Simulation summary

We ran DFT (r2SCAN) on the Pt_Ni defect in intermetallic NiAl [#221] (Δμi ≤ 0 and vacancy E_f ≥ 0 as the only bounds on the rich limits, no limits from other compounds) (remark: not checked against measurements) and found that its Pt impurity formation energy in the Ni-rich limit, referenced to bulk Pt is -0.57 eV and its Pt impurity formation energy in the Al-rich limit, referenced to bulk Pt is -1.62 eV.

When a B atom (in BCl2; bonded to 2 Cl, and to C of the surface) of reacted BCl3 (split into CH3BCl2 (with CH3 from the slab, with no bond to the surface) and Cl (on Si)) on α-cristobalite SiO2(101) with OSiMe3 and OH coverages of 2.4 and 2.4 nm⁻² (surface coverage 0.61 nm⁻²) is calculated with PBEsol ΔSCF on r2SCAN+rVV10 geometries (remark: not checked against measurements; one of several forms of this termination; other products may be lower; less sure, as electrons probably drifted into a level that the hole pulls down), the B 1s CLS relative to B coordinated to 3 Cl in an isolated BCl3 molecule is -2.62 eV.

When the 8-cation-layer α-Al2O3(01-12) slab (corundum, R-3c) in vacuum (indexed on a 4.8 × 4.8 × 13.0 Å cell, 2×2 cell, bare, doped with 1 Y for Al per 97 Å² cell, dopants in the second cation layer) is calculated with r2SCAN+rVV10 (remark: not checked against measurements), the site-averaged yttrium effective coordination number is 5.6, the ⟨d_bond⟩ of Y is 2.183 Å, the average q_Bader(Y) is 2.17 e and the average change in bond vectors far from the dopants is 0.01 Å.

We ran rev-vdW-DF2 on the reaction Al(Me-amd)(CH3)2* → Al(Me-amd)(CH3)* + CH3* on Cu(111) (Me-amd: N,N'-dimethylacetamidinate) (remark: this method puts whole depositions too far uphill) and found that its surface reaction energy ΔE, each adsorbate in its own cell is -0.08 eV.

We ran LAK on r2SCAN geometries on an O atom (bonded to 1 In and 3 Zn; 3.34 Å from the defect) at interstitial H (charge -1; as a hydroxyl; nearest metals In at 2.6 Å, Zn at 2.7 Å, In at 2.7 Å, Ga at 3.0 Å and Ga at 3.1 Å) in amorphous InGaZnO4 with a low mass density of 4.75 g cm⁻³ (remark: such values missed their lab check; a learned potential made the glass; metals trap two of the electrons, and in HSE06 such forms are almost never as stable as charge +1) and found that its C_Q(¹⁷O) is 3.38 MHz.

We ran a collision-limit estimate on CCSD(T)//PBE0-D3(BJ) on the gas-phase reaction SiH2Et2 → SiH2Et + Et (remark: not checked against measurements) and found that its log10 of the upper limit to the high-pressure-limit rate constant (s⁻¹) at 200 °C is -19.2, its log10 of the upper limit to the high-pressure-limit rate constant (s⁻¹) at 300 °C is -12.3 and its log10 of the upper limit to the high-pressure-limit rate constant (s⁻¹) at 400 °C is -7.5.

When the Ru_Pt defect in face-centered cubic Pt is calculated with RPBE (remark: the same calculation in PBEsol missed its lab check), the relaxation volume ΔV_rel is -2.0 Å^3, the slope of the defect formation energy versus biaxial strain in the (111) plane (tensile positive) is 22 meV/% and the strain derivative of the defect formation energy under uniaxial tension along [100] is 5 meV/%.

We ran DFT (LDA) on rutile-type TiO2 with 1 Al and 1 V substituted on the Ti sublattice per 16-formula-unit cell (lowest-energy config. found, stress = 0, SG Cm, ideal rutile axes, a ≤ b) (remark: the same calculation in PBEsol on the r2SCAN+rVV10 structure missed its lab check) and found that its a-axis high-frequency permittivity ε∞ is 7.16, its ion-clamped dielectric constant along b is 7.16 and its optical permittivity ε∞ along c is 8.39.

We ran r2SCAN+rVV10 with HSE06 band edges on the B_Hf defect in CdI2-type HfS2 (optimal growth conditions for doping, B at -0.75 eV and Hf at -4.82 eV on a chemical-potential scale where the pure elements are 0) (remark: not checked against measurements) and found that its E_f(q = +1, EF = E_VBM) is 1.83 eV, its E_f(q = -1, EF = E_VBM) is 2.73 eV and its E_form (EF at midgap) is 1.80 eV.

When the gas-phase reaction [Cd(OH)2]2 → 2 Cd(OH)2 is calculated with CCSD(T)//PBE0-D3(BJ) (remark: not checked against measurements; a structure keeps a stray imaginary mode), the dissociation enthalpy ΔH at 298 K is 142.8 kJ/mol.

When the reaction Ta(N(CH3)2)2N* → Ta(N(CH3)2)2* + N* on N-terminated ε-TaN(10-11) is calculated with rev-vdW-DF2 (remark: this method puts whole depositions too far uphill), the surface reaction energy ΔE, each adsorbate in its own cell is 1.27 eV.

When a neutral Rh atom interacting with a neutral Hg atom in vacuum (lowest state found, referenced to the free atoms) is calculated with scalar-relativistic CCSD(T) (remark: not checked against measurements), the interatomic potential at 1.5 Å is 34.27 eV, the interatomic potential at 1.6 Å is 22.24 eV, the interatomic potential at 1.8 Å is 8.946 eV, the interatomic potential at 2 Å is 3.122 eV, the interatomic potential at 2.2 Å is 0.615 eV and the interatomic potential at 2.4 Å is -0.230 eV.